Q: What does r²SCAN+rVV10//PBE0-D3(BJ) give for the gas-phase reaction AlH2(CH3) → Al(CH3) + H2 (remark: the same calculation in ωB97M-V missed its lab check)?
A: The 298 K enthalpy of reaction is 129.4 kJ mol⁻¹.

Q: What does RPBE//rev-vdW-DF2 give for the elementary step N₂* → 2N* on Mo(110) in the presence of 7.1 NH* per nm² (1.12 nm² cell) (remark: the layer has a lower arrangement that the search missed; the layer rearranges into a higher form than its reference, and a lower one may exist; the search may have missed a lower arrangement of the layer; any barrier to entering the layer is left out)?
A: The apparent activation energy relative to the gas-phase reactant is 0.54 eV.

Q: What does PBEsol ΔSCF on r²SCAN+rVV10 geometries give for a Cl atom (in AlCl2; bonded to Al; Cl-Al 2.07 Å) of reacted AlCl3 (split into AlCl2F (with F from the slab, on F) and Cl (on Si)) on Si(100)-(2×1), with one F on each dimer atom (coverage 0.85 per nm²) (remark: its lab check passed, but had no case like this; other products may be lower)?
A: The Cl 2p3/2 core-level binding energy (CLBE, from the surface's pre-adsorption vacuum level, aligned to one measured peak) is 205.12 eV.

Task: estimate the scalar-relativistic r²SCAN result for an isolated neutral Co–Rb atom pair (lowest electronic state found, spin-unrestricted).
Answer: number of spin-up minus spin-down electrons with the atoms 0.7 Å apart 2, number of spin-up minus spin-down electrons with the atoms 0.8 Å apart 0.00, number of spin-up minus spin-down electrons with the atoms 0.9 Å apart 0.00, number of spin-up minus spin-down electrons with the atoms 1 Å apart 0.00, number of spin-up minus spin-down electrons with the atoms 1.1 Å apart 0.00 and number of spin-up minus spin-down electrons with the atoms 1.2 Å apart 0.00

Q: What does r2SCAN meta-GGA give for an O atom (bonded to 2 In and 1 Ga at 1.83 to 2.10 Å) in amorphous In-Ga-Zn oxide (In:Ga:Zn = 2:1:1) (defect-free, quenched sample 7) (remark: such values missed their lab check; a learned potential made the glass)?
A: The NQCC C_Q for ¹⁷O is 4.64 MHz and the electric-field-gradient (EFG) asymmetry η is 0.45.

Q: What does transition-state theory on r²SCAN+rVV10 with RPBE's prefactor give for a single Ir adatom at an A step (with a square microfacet) of Co(0001) (remark: this method missed its lab check on barriers; only a scale, as the barrier is under 3 kT)?
A: The per-path rate constant for adatom hopping on the terrace at 25 °C is 4.7e+11 s⁻¹, the per-path rate constant for adatom hopping on the terrace at 100 °C is 6.1e+11 s⁻¹, the per-path rate constant for adatom hopping on the terrace at 250 °C is 8.3e+11 s⁻¹ and the per-path rate constant for adatom hopping on the terrace at 400 °C is 9.9e+11 s⁻¹.

Q: What does HSE06 ΔSCF on r²SCAN+rVV10 geometries give for a C atom (bonded to H, 2 C and Co; one of 5 alike) of intact adsorbed CoCp(CO)2 on bare amorphous InGaZnO₄ substrate (coverage 0.86 per nm²) (remark: its lab check passed, but had no case like this; one small patch, and a learned potential made the glass; a bond of the surface opens)?
A: The C 1s core-level binding energy (CLBE, from the surface's pre-adsorption vacuum level, aligned to one measured peak) is 290.97 eV.

Q: What does ωB97X-D3(BJ) give for gaseous W(NtBu)(NMe2)2 (name: (tert-butylimido)bis(dimethylamido)tungsten)?
A: The W Hirshfeld charge is 0.30 e, the NtBu Hirshfeld charge is -0.19 e and the net Hirshfeld charge of each dimethylamido group is -0.05 e.

Q: What does DFT (PBEsol) give for Cu self-diffusion along the Σ13 (320)[001] symmetric tilt grain boundary in fcc Cu (remark: the same calculation in r2SCAN missed its lab check; may depend on the cell's width)?
A: The [2-30] diffusion activation energy, migration plus any defect formation is 0.81 eV and the activation energy in the easiest direction minus the bulk value is -1.34 eV.

Q: What does r²SCAN+rVV10 give for the etch step CH3Cl(g) → CH3 (on 3 Nb) + Cl (on 3 Nb) (CH3Cl breaking its C-Cl bond) on clean Nb(110) slab (1.23 nm² cell) (remark: a structure isn't fully relaxed)?
A: The Cl-C separation at the saddle point (bond broken in the reaction) is 2.11 Å and the lower-bound estimate of the imaginary harmonic frequency at the transition state is 83 cm⁻¹.

Q: What does scalar-relativistic r²SCAN give for an isolated pair of neutral Ti and Ba atoms (lowest electronic state found, spin-unrestricted)?
A: The number of spin-up minus spin-down electrons with the atoms 2.4 Å apart is 4 and the number of spin-up minus spin-down electrons with the atoms 2.6 Å apart is 4.

Q: What does RPBE give for Zr segregant at the N-terminated Cu(111)/WC-type TaN(0001) coincidence interface (one solute atom per 0.66 nm², matched at 4:3 surface cells, rotated by 30°, TaN strained by -0.6% and -0.6%) (remark: not checked against measurements; an idealized interface, with no sites tried inside the TaN; the two sides sheared, so it depends on the coverage)?
A: The minimum segregation energy over all sites, relative to a substitutional site in bulk Cu (negative if bound) is -3.10 eV.

Q: What does transition-state theory on rev-vdW-DF2//r²SCAN+rVV10 give for the reaction RuO4 → RuO3* + O* (with further changes of bonds, opening one of the surface's Si-N bonds) on a-Si₃N₄ surface at coverages of 4.3 nm⁻² for F and 4.3 nm⁻² for NH (1.16 nm² cell, gas at 10 Pa) (remark: this method missed its lab check on sticking probabilities; a higher saddle may lie on the way; an unconfirmed saddle; an upper limit; its edge-sharing tetrahedra may be unusually reactive; one patch of a glass that a learned potential made; the slab has a lower form; with estimated vibrations)?
A: The Arrhenius activation energy at 250 °C, relative to the adsorbed state is 1.00 eV, the log10[k(250 °C)/s⁻¹] for the adsorbed precursor state reacting is 1.5, the log10 of the backward rate constant (s⁻¹) at 250 °C is -1.8 and the log10 of the reactive sticking probability at 250 °C is -10.2.

Q: What does r2SCAN meta-GGA give for Si3Ge (P-4m2) with Bi on 4.17% of the Si sites (1.5×10²¹ cm⁻³) (ordered alloy, periodic array of neutral dopants, site beside 2 Si and 2 Ge, at the undoped r2SCAN lattice, site symmetry mm2, no spin-orbit coupling) (remark: the same calculation in HSE06 missed its lab check; another form is close in energy, and other methods may prefer it)?
A: The c-axis electron conductivity mass of the pristine host under equivalent rigid-band n-type doping is 0.491 m0 and the basal-plane (⊥ c) electron conductivity mass of the pristine host under equivalent rigid-band n-type doping is 0.447 m0.

Q: What does HSE06 ΔSCF on r²SCAN geometries give for a Ga atom (neighbours O at 1.81, 1.84, 1.93 and 2.14 Å; H at 1.72 Å; nearest metal Ga at 2.78 Å; 1.72 Å from the defect) at an O vacancy holding one H (charge +1; as H on metal; the missing O was bonded to 4 Ga; nearest metals Ga at 1.8 Å, Ga at 2.0 Å, Ga at 2.2 Å, Ga at 2.2 Å and Ga at 3.3 Å) in amorphous In-Ga oxide (In:Ga = 1:2) (remark: not checked against measurements; a learned potential made the glass; without the cell's charged background, about 0.2 eV higher per unit of positive charge)?
A: The ΔE_B(Ga 2p) with respect to the pristine-film Ga average is 0.03 eV.

Q: What does ωB97M-V/C-PCM//B3LYP-D4 give for the aqueous cleavage of the Si-O bond of Si(OH)2F-OSiH3 (a cluster model of SiO2) by water (helped by ethylenediamine) (3 further explicit waters, etchant at 1 mol/L, associative path) (remark: this method missed its lab check; the change with temperature is unreliable)?
A: The log10(k_Eyring/s⁻¹) per bond at 80 °C with 1 mol/L etchant is 5.8.

Task: estimate the r2SCAN meta-GGA result for O on N's site in a stack of monoclinic HfO2(010) between TiN(001) electrodes with 3.7 more O per nm² (in the electrode's outer plane at interface 1, at a site bonded to 5 Ti, 9.4×10¹³ per cm²) (remark: one site in one model).
Answer: shortest bond length of the O atom, to Ti 2.1 Å and Q_Bader(O) -1.38 e

Task: estimate the r2SCAN meta-GGA result for an I interstitial defect (Iᵢ) in tetragonal CuAl₂ in No. 140 (another low site, I takes a site of Al and pushes that atom out, I next to 4 Cu and 12 Al, host Al displaced off the lattice sites, 0.18 Å from the nearest ideal Al site) (remark: rough, from a coarse k-mesh).
Answer: defect relaxation volume 42.6 Å^3

Q: What does DFT (PBEsol) give for atomic site-swapping disorder in tetragonal Ta₂Si in No. 140 (long-range order parameter 0.74, where 1 is ordered and 0 random)?
A: The calculated density is 13.4 g/cc and the volume change relative to the perfect crystal with the same number of lattice sites (uncertainty at least 0.5 percentage points) is 2.2 %.

Task: estimate the ωB97M-V//ωB97X-D3(BJ) result for the gas-phase reaction MoF6 + Si(NH2)(OSiH3)3 → Mo(NH2)F5 + SiF(OSiH3)3 (second reactant: a molecular model of an amino group on oxide; surface modeled: silicon oxynitride) (remark: not checked against measurements).
Answer: activation enthalpy at 298 K relative to the separated reactants on the singlet surface 8.9 kJ mol⁻¹

Task: estimate the r²SCAN with HSE06 band edges result for Sn-site Cu (Cu_Sn) in tetragonal rutile SnO₂ (with the pure elements as reservoirs) (remark: not checked against measurements).
Answer: formation energy ΔE_f with the Fermi level at the center of the bandgap 5.82 eV and thermodynamically stable charge state at E_F = E_VBM + E_g/2 -1 e

Task: estimate the DFT (PBEsol) result for an anatase cell of 8 TiO₂ units in which aluminum replaces 1 of the titanium atoms and chlorine replaces 1 of the oxygen atoms (lowest arrangement found, stress-free) (remark: the same calculation in r2SCAN+rVV10 missed its lab check; these methods wrongly put other TiO2 phases below rutile).
Answer: ΔE vs. rutile 5.3 meV per formula unit

Q: What does transition-state theory on RPBE//r²SCAN+rVV10 give for the etch step (*Ge)2(*GeH)Ge(OH) + HCl(g) → (*Ge)2(*GeH)GeCl + H2O(g) (HCl replacing OH) on (2×1)-reconstructed Ge(100) surface with one OH/H pair on every dimer and all OH on the same side of the row (at the Ge that starts bonded to O at 1.80, Ge at 2.44, Ge at 2.45 and Ge at 2.52 Å, whose 1.80 Å bond breaks, 1.28 nm² cell) (remark: r2SCAN+rVV10 missed its lab check on barriers; a higher saddle may lie on the way; the saddle covers only a later part of the step)?
A: The log10 of the forward rate per vacant site (s⁻¹) from the gas at a reactant partial pressure of 1 Torr and 250 °C is 2.1 and the log10 of the forward rate per vacant site (s⁻¹) from the gas at a reactant partial pressure of 1 Torr and 600 °C is 2.2.

Q: What does harmonic transition-state theory on optB88-vdW//rev-vdW-DF2 give for CCHCC(ads) → CHCC(ads) + C(ads) on Ru(0001) (remark: the same calculation in rev-vdW-DF2 missed its lab check on barriers)?
A: The log10 of the rate constant of the forward reaction in s⁻¹ at 200 °C is 2.1, the log10 of the rate constant of the forward reaction in s⁻¹ at 300 °C is 4.1, the log10 of the rate constant of the forward reaction in s⁻¹ at 400 °C is 5.4 and the base-10 logarithm of the per-site reverse rate constant in s⁻¹ at 300 °C and unit coverages is 2.8.

Q: What does r²SCAN+rVV10 give for a freestanding (110)-oriented HfO₂ thin film 8 cation layers thick, cut from the ferroelectric orthorhombic Pca2_1 phase (polar axis c, bare) (remark: not checked against measurements)?
A: The average cation Bader charge in cation layer 1 from the surface (averaged over both surfaces) is 2.58 e, the average cation Bader charge in cation layer 2 from the surface (averaged over both surfaces) is 2.65 e, the average cation Bader charge in cation layer 3 from the surface (averaged over both surfaces) is 2.66 e and the average cation Bader charge in cation layer 4 from the surface (averaged over both surfaces) is 2.66 e.

Task: estimate the optB88-vdW//r²SCAN+rVV10 result for the reaction [C2H3O2]* + Ru(acac)3 → acac* + [C2H3O2]Ru(acac)2 (Ru(acac)3 = tris(acetylacetonato)ruthenium) at a full inhibitor layer of acetic acid (bound by AcOH + OH* → C2H3O2* + H2O; 0.7 per nm²) on methylated amorphous SiO₂ as a model for SiOCH, with 2.8 Si–CH₃ nm⁻² and 1.4 OH nm⁻² (1.45 nm² cell) (remark: not checked against measurements; one patch of a glass that a learned potential made; the slab may have a lower form).
Answer: ΔE, separated reactants → separated products 0.45 eV

Task: estimate the r²SCAN+rVV10 result for one Ne atom in fluorosilicate glass (SiOF) with 7% F (modelled as Si36F8O68) (at one cell's bottleneck, in a ring of 7 Si and 7 O atoms, centred 2.04 Å from the nearest atom of the undisturbed glass, closest contact Ne to O 2.49 Å, at the transition state) (remark: the glass is a bond-switching model).
Answer: harmonic wavenumber ν̃ of the highest-frequency guest mode in a rigid glass matrix 230 cm⁻¹ and 2nd highest harmonic normal-mode frequency of the gas species with the glass network fixed 130 cm⁻¹

Q: What does a collision-limit estimate on PBE0-D3(BJ) give for the gas-phase reaction Sc(OH)3 → Sc(OH)2 + OH (remark: not checked against measurements)?
A: The common logarithm of an upper bound on the high-pressure-limit rate constant in s⁻¹ at 200 °C is -39.0, the common logarithm of an upper bound on the high-pressure-limit rate constant in s⁻¹ at 300 °C is -29.2 and the common logarithm of an upper bound on the high-pressure-limit rate constant in s⁻¹ at 400 °C is -22.3.

Task: estimate the RPBE result for diffusion of the Al vacancy along the coincidence interface of Al3Sc(111) with N-terminated TiN(111) (matched at 1:4 surface cells, rotated by 0°, TiN strained by -3.4% and -3.4%) (remark: the same calculation in r2SCAN missed its lab check; an idealized interface).
Answer: defect formation energy at the boundary minus that of the same defect in bulk Al₃Sc -0.47 eV

Task: estimate the r2SCAN meta-GGA result for Ga-site Mo (Mo_Ga) in GaN (charge +3) (remark: such values missed their lab check).
Answer: initial-state ΔE_B(N 1s) w.r.t. perfect crystal (avg. of 3 atoms at r = 1.9 Å from defect center, lower-valued of 2 site types at this r) 2.28 eV, initial-state N 1s core-level binding energy shift relative to the pristine crystal for an atom 1.9 Å from the defect center (higher value of 2 inequivalent site types at that distance) 2.38 eV and ΔE_B(N 1s) w.r.t. perfect bulk (initial-state approx., 1 atom, 3.2 Å from defect center) 1.26 eV

Task: estimate the DFT (PBEsol) result for a vacancy of Ni in MnP-type NiSi in Pnma (remark: not checked against measurements).
Answer: P_min, lowest principal value of the elastic dipole tensor P_ij (P > 0 for expansion) -6.4 eV, middle principal value of the elastic dipole tensor P_ij (positive = expands the crystal) -5.2 eV and largest principal value of the elastic dipole tensor (positive for lattice expansion) -4.5 eV

Task: estimate the r²SCAN+rVV10 result for initially adsorbate-free anatase TiO₂(101) with 0.9 × 10¹⁴ O atoms/cm² replaced, 2 Br for each O (1.16 nm² cell).
Answer: total number of ruptured back bonds in the cell 0.0